Calculated properties

The band of the antisymmetric Si-O stretch of O bonded to two Si (one mode per cell) at the reacting site before the step O-SiMe3* + InMe3 → O-InMe2* + SiMe4 (earlier: SiMe3(NMe2) binds at O-H and loses NMe2 as HNMe2) on SiO2(101) (α-cristobalite, 4.9 single silanols/nm²) (1.6 nm² surface cell) was studied in r²SCAN+rVV10, where its ⟨d⟩ of the stretching bonds equals 1.626 Å and its bond-parallel Cartesian force constant k_∥ between the two bonded atoms equals 25.6 eV/Å².

A Si atom (bonded to 2 O at 1.62 to 1.64 Å, 1 F at 1.67 Å and 1 N at 1.73 Å; bonded to the added F; 1.8 Å into the amorphous Si4O5N2 from the interface) at an O vacancy with added F (charge +1; 0.3 Å into the amorphous Si4O5N2 from the interface) in a stack of Si4O5N2/Si(001) interface was studied in r²SCAN ΔSCF on HSE06 geometries (remark: atoms' shifts narrowly missed their lab check; one small model of the interface; a final state kept from drawing electrons into an empty level; the frozen core made Si's shifts 12% too large in test molecules; includes this model's interface dipole), where its Si 2p XPS chemical shift from the mean binding energy inside the defect-free silicon equals 5.35 eV.

Within HISS + transition-state theory with a kT/h prefactor, a dangling bond of As3≡Ga• type near the In0.5Ga0.5As(110)/Al2O3 interface (1.2 Å into the In0.5Ga0.5As from interface 1, the upper (110) face of In0.5Ga0.5As against Al2O3, total charge +1, reaction: Ga-H + H on an anion → bare Ga + H2) (remark: one path at one site in one model; an end point may not be fully relaxed; not checked against measurements) is found to have a log10 k_f (k_f in s⁻¹, ZPE-corrected) at 125 °C of -3.9 and a log10 k_f (k_f in s⁻¹, ZPE-corrected) at 400 °C of 3.2.

Within DFT-HSE06, an O vacancy with added 2 H near the interface of amorphous Al2O3 on amorphous SiO2 (2.6 Å into the amorphous Al2O3 from interface 1) (remark: one site in one model; a nearby site is lower; a lower state of another sort isn't counted; a lower structure may be missing; the passivant doesn't stay bonded at the defect; includes a wider rearrangement of the stack; not checked against measurements) is found to have a total binding energy with respect to 2 isolated H atoms (positive = stable), with the charge state held at +2 of 5.70 eV and a total energy gain from adding 2 free H atoms, with the Fermi level in the middle of the gap of amorphous Al2O3 of 5.70 eV.

One Xe atom in non-crystalline SiBCN with 8 atom % H (represented by Si28B24N54C8H10) (at rest in the lowest-energy site of one cell, centered 3.05 Å from the nearest atom of the pristine glass, shortest contact Xe–N 3.22 Å) was studied in r²SCAN+rVV10 (remark: the glass is a bond-switching model; bonds of the glass change; counted from a lower form of the glass), where its atoms-in-molecules (AIM) charge on xenon equals 0.02 e, its displacement of the most displaced atom of the amorphous host equals 0.77 Å and its strain energy of the glass network equals 0.07 eV.

Al on Ga's site next to interstitial F in InGaZnO4 (P2/m) (with its cations ordered, net spin 3 μB at charge +2 and 2 μB at charge +1) was studied in DFT-HSE06 (remark: the same atoms are lower as another defect), where its E(+2/+1) - E_VBM equals 0.06 eV and its E_CBM - E(+2/+1) equals 2.96 eV.

Within r²SCAN+rVV10, hexagonal La2O3(0001) + 7.5 HCl/nm² (adsorbed on the bare surface) (1.20 nm² supercell) (remark: a rebuilt layer, which a real surface needn't reach) is found to have a mean Bader charge before modification of surface O bonded to 1 H of the added atoms of -1.39 e, a mean QTAIM (Bader) atomic charge of surface O in the modified surface, 1 added H attached of -1.33 e, an average initial length of the O–La back bonds left unbroken by the modification, for surface O atoms that bond to 1 added H of 2.468 Å and a d_bb(O–La), mean over intact back bonds, after modification, surface O bonded to 1 added H of 2.555 Å.

Within harmonic transition-state theory on rev-vdW-DF2, the dissociation of adsorbed MoO2F2 into adsorbed MoOF2 and O on F-precovered Mo(110) (10.7 F atoms per nm²) (supercell area of 1.12 nm²) (remark: this method missed its lab check on clean surfaces' barriers; the layer has a lower arrangement that the search missed; the layer rearranges into a higher form than its reference, and a lower one may exist; only an estimate, as no saddle converged; may be too fast, as any rise to the separated fragments isn't counted) is found to have a log10(s_r) at 300 °C, with s_r the reactive sticking coefficient without blocking by the layer of 0.0.

Within harmonic transition-state theory on r²SCAN+rVV10//rev-vdW-DF2, the reaction IrO(MeCp)* → Ir(MeCp)* + O* on Ir(111) (remark: the same calculation in rev-vdW-DF2 missed its lab check on barriers; an adsorbate's ring lies on the surface, and has nearly left its metal) is found to have a 200 °C forward rate constant, log10(k/s⁻¹) of 8.0, a 300 °C forward rate constant, log10(k/s⁻¹) of 9.1 and a 400 °C forward rate constant, log10(k/s⁻¹) of 9.9.

Within DFT-HSE06, a regular zinc–oxygen bond near the interface of amorphous Al2O3 on ZnO(11-20) (0.1 Å into the ZnO from interface 1, total charge 0, reaction: Zn-O + H2 → Zn-H + H-O) (remark: one path at one site in one model; the reactants have a lower arrangement; not checked against measurements) is found to have an E_IS relative to neutral site + H2(g) of 2.36 eV.

An ordered monolayer of the amine C18H39N (R-NH2 → RNH2*, R = octadecyl) on clean RuAl(110) (1-molecule cell, 3.99 molecules/nm²) was studied in BEEF-vdW on rev-vdW-DF2 geometries (remark: not checked against measurements; r2SCAN+rVV10's magnetism here may be an artefact), where its grafting energy per molecule from the vapour onto the ungrafted surface (favourable when negative) equals -1.70 eV and its work function of the surface without the monolayer equals 4.91 eV.

Ta at the coincidence interface of Rh(111) with Ta-terminated WC-type TaN(0001) (areal solute density 1/1.00 nm⁻², commensurate 16:13 surface cells, θ = 13.9°, ε(TaN) = 1.5%, 1.5%) was studied in DFT-r2SCAN (remark: this method missed its lab check; an idealized interface, with no sites tried inside the TaN; the host has moments that may be an artifact; the conductor would break within itself first), where its change in Griffith work of interfacial separation per solute atom (Rice-Wang, negative if embrittling), solute on the rhodium fracture surface equals -0.50 eV and its work of separation with solute minus that without, per area (solute on the Rh side of the fracture) equals -0.08 J m-2.

Si–Cl bond scission in SiCl* to give Si* and Cl* on Co/Si-terminated CoSi2(110) was studied in harmonic transition-state theory on r²SCAN+rVV10//rev-vdW-DF2 (remark: the same calculation in rev-vdW-DF2 missed its lab check on barriers), where its 200 °C forward rate constant, log10(k/s⁻¹) equals -0.3, its 300 °C forward rate constant, log10(k/s⁻¹) equals 2.0, its 400 °C forward rate constant, log10(k/s⁻¹) equals 3.6 and its log10 of the reverse rate coefficient in s⁻¹ per surface site at 300 °C, for unit coverages of the reacting species equals 6.4.

Within PBE0-D3(BJ)//ωB97X-D3(BJ), the reactant complex of the gas-phase protolysis WCl4F + HF → WCl3F2 + HCl (doublet) (remark: not checked against measurements; strong spin-orbit coupling is left out) is found to have a ΔH(298 K) relative to separated reactants of -22.5 kJ mol⁻¹.

Within DFT (LDA), w-AlN with 25% of the cation sites occupied by Mg and 25% by Zr (dopants in every other c-plane only) (relaxed lattice, Al24Mg12Zr12N48 simulation cell, single ferroelectric domain) (remark: the same calculation in r2SCAN+rVV10 missed its lab check) is found to have a piezoelectric modulus d33 of 26.8 pm/V, a piezoelectric modulus d31 of -9.9 pm/V, a piezoelectric modulus d15 of -6.2 pm/V and an effective piezoelectric coefficient d33,f of a clamped film along c of 13.28 pm/V.

Within ωB97X-D3(BJ), the product complex for the gas-phase ligand-exchange reaction ZrF4 + SiH2I2 → ZrF3I + SiH2FI (singlet spin state) is found to have a Si–F distance (bond formed in the reaction) of 1.64 Å and a MBO(Si–F) for the bond formed during the reaction of 0.88.

Within DFT-r2SCAN, a Zn atom (neighbours O at 1.88, 1.97, 1.98 and 2.10 Å; nearest metal Ga at 2.86 Å) in amorphous oxide with a metal composition of In:Ga:Zn = 1:4:1 (no defects, quench #3) (remark: not checked against measurements; a learned potential made the glass) is found to have an initial-state Zn 1s core-level shift (CLS) from the mean Zn binding energy in the defect-free film of -0.06 eV.

Within RPBE on rescaled rev-vdW-DF2 geometries, Rh incorporated at one Si lattice site in the surface plane of NiSi(010) with mixed Ni–Si termination (shortest axis b, longest axis c) (remark: the same calculation in rev-vdW-DF2 missed its lab check on pure metals) is found to have a Rh_Si defect formation energy with chemical potentials from solid Rh and solid Si of 0.78 eV and a ΔE_seg (this site minus the equivalent site at 5.0 Å depth) of -0.96 eV.

HCOOH(ads) → HCO(ads) + OH(ads) on Ru(0001) at a 1,3-cyclohexadiene precoverage of 1.9 nm⁻² (1.59 nm² cell, chd: 1,3-cyclohexadiene) was studied in optB88-vdW//rev-vdW-DF2 (remark: not checked against measurements; an adsorbed state may be short-lived), where its reaction energy for separately adsorbed reactants and products equals -0.54 eV.

Within rev-vdW-DF2, the reaction RuF* → Ru* + F* on Ru/Si-terminated CsCl-type RuSi(110) precovered with 4.1 F per nm² (supercell area of 0.97 nm²) (remark: this method puts whole depositions too far uphill; the surface itself rearranges) is found to have a reaction energy for separately adsorbed reactants and products of 0.21 eV.

An O atom (of a hydroxyl; neighbours In at 2.15 Å (which has 6 O), In at 2.16 Å (6 O); H at 0.969 Å; 0.97 Å from the defect) at interstitial H (charge +1; as a hydroxyl; nearest metals In at 2.5 Å, In at 2.6 Å, In at 2.8 Å, Ga at 2.9 Å and In at 3.0 Å) in amorphous oxide of In and Ga in the atomic ratio 2:1 (convolved with a 1 eV broadening function, energies calibrated on the observed peak of ZnO) was studied in LAK with a full core hole on r²SCAN geometries (remark: not checked against measurements; a learned potential made the glass; includes a lasting rearrangement of the glass), where its maximum cross-section σ_max of the 1st of 3 O K-edge absorption peaks equals 1.35 Mb, its σ_abs at O K-edge peak 2 of 3 equals 0.67 Mb and its oxygen K-edge X-ray absorption cross section at peak 3 of 3 equals 0.45 Mb.

Within DFT-r2SCAN, an O atom (bonded to 1 Ga and 3 Zn; 3.85 Å from the defect) at an O vacancy (charge +2; the missing O was bonded to 1 Ga and 2 Zn; nearest metals Zn at 2.3 Å, Zn at 2.4 Å, Zn at 2.9 Å, Ga at 3.0 Å and Ga at 3.1 Å) in amorphous oxide with a metal composition of In:Ga:Zn = 1:3:6 (remark: not checked against measurements; a learned potential made the glass; includes a lasting rearrangement of the glass; without the cell's charged background, about 0.2 eV higher per unit of positive charge; with the core hole its sign may differ) is found to have an initial-state O 1s core-level shift (CLS) from the mean O binding energy in the defect-free film of 0.19 eV and a defect-induced initial-state shift in the O 1s binding energy of the same atom of -0.07 eV.

Within harmonic transition-state theory on rev-vdW-DF2, the reaction HCOOH* → COOH* + H* on Rh(111) precovered with 1.9 (Cp) per nm² (1.57 nm² cell) (remark: this method missed its lab check on clean surfaces' barriers; any barrier to entering the layer is left out) is found to have a log10(s_r) at 300 °C, with s_r the reactive sticking coefficient without blocking by the layer of -1.4.

Si on Al's site next to Ti on Al's site in wurtzite AlN (P63mc) (charge +1, spin 1/2, about C1 symmetry, nucleus: Ti with 4 N at 1.95 to 2.06 Å, part of the defect and with the most spin) was studied in DD-PBE0 on HSE06 geometries (remark: transition-metal guests' couplings missed their lab check; much of the isotropic part may be the PAW potential's error; the orbital term is left out, and may be large), where its ⁴⁷Ti isotropic hyperfine coupling constant equals 35.3 MHz.

Within r²SCAN-D4/SMD//B3LYP-D4 with no outer waters and a literature proton hydration energy, the acid ionization of [Co(C3H4N2)(H2O)5]³⁺ in water to H⁺ and the conjugate base [Co(C3H4N2)(OH)(H2O)4]²⁺ (ligand, in any protonation state: imidazole) (remark: the same calculation in ωB97M-V/SMD missed its lab check; the method's mean absolute error on like measurements is 4.0 log units; a species may have a lower form) is found to have a pKa value at 25 °C of -5.1.

Within HSE06 ΔSCF on r²SCAN+rVV10 geometries, a surface Hf atom (bonded to 6 O, and to S of the adsorbate; 1.1 Å below the adsorbate-free surface's top heavy atom) beside intact adsorbed BuSH on bare monoclinic-phase HfO2 (-111) substrate (adsorbate coverage of 0.76 per nm²) (remark: its lab check passed, but had no case like this; less sure for a transition metal in a compound) is found to have a hafnium 4f7/2 core-electron binding energy shift (ΔCEBE) from the same level in the substrate of 0.18 eV.

Within r²SCAN with semicore states, an O atom (bonded to 1 Ga and 2 Zn at 1.86 to 1.92 Å) in amorphous oxide with a metal composition of In:Ga:Zn = 2:1:3 (no defects, quench #3) (remark: such values missed their lab check; a learned potential made the glass) is found to have a ¹⁷O NMR quadrupolar coupling parameter C_Q of 4.27 MHz.

A Si atom (bonded to 1 H at 1.48 Å and 3 Si at 2.32 to 2.33 Å; bonded to the added H; 2.0 Å into the Si from the interface) at a Si vacancy with added 2 H (charge 0; 3.4 Å into the Si from the interface) in a stack of SiO2 on Si(001) (model 3) was studied in r²SCAN ΔSCF on HSE06 geometries (remark: atoms' shifts narrowly missed their lab check; one small model of the interface; the frozen core made Si's shifts 12% too large in test molecules), where its ΔBE (Si 2p, same atom, with defect minus without) equals 0.01 eV.

The (Ga(Zr)–Si(Zr)) defect complex in m-ZrO2 (charge 0, spin 1/2, about C1 symmetry, nucleus: Ga with 6 O at 1.92 to 2.10 Å, part of the defect, 4.93 Å from the atom with the most spin) was studied in PBEsol on HSE06 geometries (remark: a lower, rearranged state exists), where its ⁶⁹Ga quadrupole coupling constant equals 20.0 MHz and its spin density integrated over the atom's Voronoi cell equals 0.000 electrons.

the reaction CuCl* → Cu* + Cl* on Al-terminated θ-CuAl2(001) precovered with 19.2 H per nm² (supercell area of 1.46 nm²) was studied in harmonic transition-state theory on rev-vdW-DF2 (remark: this method missed its lab check on clean surfaces' barriers; the barrier may be too high, as the path starts above the reactants' lowest state; the saddle has no imaginary mode on a rigid slab; the surface itself rearranges; the layer rearranges into a higher form than its reference, and a lower one may exist; the saddle is mainly another motion than the bond's breaking), where its 200 °C forward rate constant, log10(k/s⁻¹) equals 5.0, its 300 °C forward rate constant, log10(k/s⁻¹) equals 6.2, its 400 °C forward rate constant, log10(k/s⁻¹) equals 7.1 and its log10(s_r) at 300 °C, with s_r the reactive sticking coefficient without blocking by the layer equals 0.0.

Within r²SCAN+rVV10, the initially bare (010) surface of α-MoO3 after O → 2 Cl exchange at 5.4 O sites per nm² (1.29 nm² supercell) (remark: a rebuilt layer, which a real surface needn't reach; the slab may be too thin) is found to have a mean Bader charge before modification of surface Mo bonded to 1 Cl of the added atoms of 2.80 e, a mean QTAIM (Bader) atomic charge of surface Mo in the modified surface, 1 added Cl attached of 2.72 e, an average initial length of the Mo–O back bonds left unbroken by the modification, for surface Mo atoms that bond to 1 added Cl of 1.954 Å and a d_bb(Mo–O), mean over intact back bonds, after modification, surface Mo bonded to 1 added Cl of 1.921 Å.

Within optB88-vdW//rev-vdW-DF2, SiIN(CH3)2* dissociation to SiN(CH3)2* + I* on the Ti5Si3(0001) surface exposing both Si and Ti (remark: the same calculation in rev-vdW-DF2 missed its lab check; the program warned about an electronic state) is found to have a transition-state energy relative to the adsorbed reactant of 0.94 eV.